Simulation summary

Formula; Case; Functional; Remark; Calculated Γ-point band gap of the cell before the molecule is introduced [eV]; Calculated Γ-point band gap of the supercell in the pre-reaction complex [eV]; Calculated cell bandgap at the Γ point after the reaction [eV]
hydrogenated amorphous silicon carbonitride (SiCN:H) with 39% H (modelled as Si36N22C28H54); reaction Si-N + HF → Si-F + H-N of one molecule with one Si-N bond, at one 1.72 Å bond picked as typical, with the attacked Si bonded to 3 N and 1 C, and the leaving N to 1 H and 2 Si at angles of 118° and 128° to the bond; PBE0-D3(BJ) on r2SCAN+rVV10 geometries; the glass is a bond-switching model; 5.67; 5.70; 5.74